DFT results

DFT (r2SCAN) gives rhombohedral Cu₃Rb₂KAs₂ (space group R-3m) a m_h* (harmonic average over directions) of 1.093 mₑ and a max. Γ phonon freq. (computed cell) of 287.2 cm⁻¹.

DFT (PBEsol) predicts that ZrSn3S8 (space group R-3m) has a m_h* (harmonic average over directions) of 0.849 mₑ, a Hill-averaged shear modulus G_H of 24.38 GPa, an E_VRH of 60.52 GPa, an elastic tensor component C11 of 77.58 GPa and an elastic tensor component C12 of 22.66 GPa.

DFT (PBEsol) gives Ga2Si2O7 (space group C2/m) a m_h* (harmonic average over directions) of 1.537 mₑ, a Hill-averaged shear modulus G_H of 60.71 GPa, an E_VRH of 164.2 GPa, a max. Γ phonon freq. (computed cell) of 1197 cm⁻¹, a Poisson's ratio ν_H in the Hill approximation of 0.352 and a longitudinal wave speed c_L in a polycrystal of 7.727 km s⁻¹.

DFT (PBEsol) predicts that monoclinic B₂Al₂PAs₃ (space group Cm) has a m_h* (harmonic average over directions) of 0.309 mₑ, a Hill-averaged shear modulus G_H of 62.69 GPa, an E_VRH of 154.2 GPa, a Poisson's ratio ν_H in the Hill approximation of 0.230 and a Vickers hardness (empirical model) of 9.466 GPa.

DFT-LDA predicts that trigonal Ba₂TeCl₂ (space group P-3m1) (remark: doubtful) has a m_h* (harmonic average over directions) of 1.612 mₑ.

hybrid DFT (HSE06) gives cubic Y₄ZnMgO₈ (space group F-43m) a m_h* (harmonic average over directions) of 1.222 mₑ, a Hill-averaged shear modulus G_H of 67.68 GPa, an E_VRH of 172.5 GPa, a max. Γ phonon freq. (computed cell) of 561.2 cm⁻¹, a mixing enthalpy with respect to Fd-3m ZnY₂O₄ and Fd-3m MgY₂O₄ of -0.629 meV atom⁻¹ and a Poisson's ratio ν_H in the Hill approximation of 0.275.

DFT (r2SCAN) predicts that spinel Sc₂ZnO₄ has a m_h* (harmonic average over directions) of 1.004 mₑ.

optB88-vdW gives tetragonal ZnLi₂SiTe₄ (space group I-42m) (remark: doubtful) a m_h* (harmonic average over directions) of 0.929 mₑ.

DFT (r2SCAN) predicts that rhombohedral PtCdH₆ (space group R-3) (remark: doubtful) has a m_h* (harmonic average over directions) of 0.440 mₑ.

DFT (r2SCAN) predicts that Cd2Al3InO8 (space group R-3m) has a m_h* (harmonic average over directions) of 1.763 mₑ, a max. Γ phonon freq. (computed cell) of 724.0 cm⁻¹ and a mixing enthalpy with respect to Fd-3m CdAl₂O₄ and Fd-3m CdIn₂O₄ of 19.00 meV atom⁻¹.

HISS+SOC predicts that AgHg2InSe4 (space group Cm) has a m_h* (harmonic average over directions) of 0.180 mₑ.

DFT (r2SCAN) gives cubic CaLi₂Si (space group F-43m) a m_h* (harmonic average over directions) of 0.613 mₑ.